First-principles data

trigonal MgGeF6 (P-31c, no. 163) by DFT (PBEsol) -> ΔEf -2.88 eV per atom
orthorhombic PbSnS2 (Amm2, no. 38) by r2SCAN+rVV10 -> volumetric mass density 6.544 g/cc, mean nearest-neighbour distance 2.635 angstrom, lattice constant a 4.146 angstrom, unit-cell edge length b 4.102 angstrom, unit-cell parameter c 11.64 angstrom, average distance from the S site to the atoms in its nearest-neighbour shell 2.826 angstrom; vs observed: PbSnS2 (teallite, GeS type, Pnma): density = 6.501 g/cm³ (298 K, X-ray diffraction)
Zr3As4 (I-43d), -2.4% uniaxial strain along [001], other dimensions held by HSE06 hybrid DFT -> electronic density of states near the Fermi level (within about 0.4 eV) 0.142 states/eV per atom
orthorhombic Ti4Ru3Cu (Pmmm, no. 47) by r2SCAN meta-GGA -> average volume per atom 14.4 Å3/atom
monoclinic Co3Au3Sn2 (Pm, no. 6), +2% uniaxial strain along [010] by DFT (PBEsol) -> average volume per atom 15.6 Å3/atom
monoclinic In4GaSb2As3 (Cm, no. 8) by PET-OMAD-S (machine-learned potential) -> incompressibility 49 GPa
orthorhombic Ti2NbSb (Ama2, no. 40) by DFT (PBEsol) -> electronic density of states near the Fermi level (within about 0.2 eV) 1.410 states/eV per atom
cubic Zr3TiO8 (P-43m, no. 215), -1.2% biaxial strain in the (001) plane by r2SCAN meta-GGA -> calculated electronic band gap 3.86 eV
tetragonal NaSnTe2 (I4/mcm, no. 140) by HSE06 hybrid DFT -> electronic density of states near the Fermi level (within about 0.2 eV) 0.215 states/eV per atom
trigonal W2CrTe4Se2 (P3m1, no. 156), no spin by r2SCAN+rVV10 (remark: doubtful: the cells may differ in a second way, such as a distortion that only some of them made, so their differences needn't come from the stated change) -> E − E(FM start) 665.0 meV per Cr atom
monoclinic Hf2ZrTiSi4 (Pm, no. 6), -3% uniaxial strain along [100] by r2SCAN meta-GGA -> longest Zr–neighbour distance in the first coordination sphere 2.870 angstrom, mean transverse normal strain 0.751 %
hexagonal Ru9Ir (P-6m2, no. 187) by PET-OMat-S (machine-learned potential) (remark: without LO-TO splitting) -> maximum zone-center phonon frequency (no LO-TO splitting) 250 cm⁻¹
triclinic La4InGa3O12 (P-1, no. 2) by DFT (PBEsol) -> ΔEf -2.71 eV per atom
tetragonal EuCo4P3 (P4/mmm, no. 123), +2% biaxial strain in the (001) plane by PBEsol+SOC -> magnetic moment per atom 0.86 μB per atom
cubic Mn4FeRu3Ni4Ga4 (P-43m, no. 215), +1.5% uniaxial strain along [111] by CHGNet 0.3.0 (machine-learned potential) -> average volume per atom 12.7 Å3/atom
KAgO2 (Cmcm) by vdW-DF2 (remark: doubtful: it relaxed to a cell whose proportions differ from the given one's by over 8%) -> ΔEf -0.96 eV per atom